First-principles data

formula, case, method, remark, (+1/0) charge transition level above the VBM of 4H-SiC [eV]
"Si dangling bond with C, C, N back bonds plus an extra S, near the interface of nitrided SiO₂ and 4H-SiC(112̄0)", 0.7 Å into the 4H-SiC from interface 2, HISS, one site in one model; one charge is only metastable; a lower structure may be missing; the same calculation in HSE06 missed its lab check, -0.13